1. Ag₃CuO₂ (space group R3̄m): RPBE (remark: doubtful: it includes the strain energy of another functional's geometry) energy of mixing from Cu2O and Ag2O in the Pn-3m structure -6.656 meV/atom
2. AgCu₃O₂ (space group R3̄m): PET-OMAD-S (machine-learned potential) (remark: doubtful: the cell and its end members may not have kept one structure) energy of mixing from Cu2O and Ag2O in the Pn-3m structure -34.49 meV/atom